Calculated properties

Calculations on In₆C₃Te₂S (Cm, no. 8) with PBE yield a mean interatomic distance between tellurium and its 4 nearest neighbouring atoms of 2.895 Å and a mean interatomic distance between sulfur and its 4 nearest neighbouring atoms of 2.755 Å.

Calculations on the (112̄0) face of TiAlO₃ (R3c, no. 161) (9.9 Å film) with PBEsol yield a surface energy per unit area of 1.55 J/m2.